[r²SCAN] an N vacancy near the interface of SiO2 on Si3N4, 0.7 Å into the amorphous Si3N4 from interface 1 (remark: one site in one model; the defect moves or rebonds away from this site; the same calculation in HSE06 missed its lab check): (+1/-1) charge transition level above the VBM of amorphous Si3N4 = 2.43 eV
[r²SCAN] alpha-CaF2, potassium in an interstitial position (K_i), at the global minimum of its migration energy profile (remark: not checked against measurements): one third of the trace of the isotropic elastic dipole tensor, Tr(P)/3, in the +1 charge state with the Fermi energy at the valence-band edge (positive if the defect expands the lattice) = 11.5 eV
[HSE] ZrHfO4 (Pc), hydrogen–carbon defect pair (H_i–C_O), on the O sublattice with 2 Hf and 2 Zr neighbours, average bond length 2.19 Å, total magnetization 1 μB for q = -2 and 0 μB for q = -3, in a metastable structure at q = -2 (remark: one charge is never the lowest (negative U); the host also self-traps holes; such energies were too low in their lab check): photon energy of vertical emission on hole capture at charge -3, if radiative = 1.99 eV, vertical excitation energy from the VBM to the defect level, initial charge state -2 = 3.93 eV
[r²SCAN] amorphous In-Zn oxide (In:Zn = 2:1), In atom (bonded to 5 O at 2.12 to 2.18 Å), defect-free, quenched sample 7 (remark: such values missed their lab check, which had only other elements; a learned potential made the glass): C_Q(¹¹⁵In) = 290 MHz, electric-field-gradient (EFG) asymmetry η = 0.38